Calculated properties

- HfVTi2O8 (Pmm2): r2SCAN+D3(BJ) (remark: doubtful: it includes the strain energy of another functional's geometry) ΔE_f -3.13 eV/atom